Calculated properties

crystal	case	theory	remark	energy of the transition state less that on the clean surface, both relative to the gas [eV]
the reaction HCOOH* → COOH* + H* on Rh(111) precovered with 9.9 F per nm²	1.01 nm² cell	RPBE//rev-vdW-DF2	the barrier may be too high, as the path starts above the reactants' lowest state; the clean surface's value is doubtful	0.19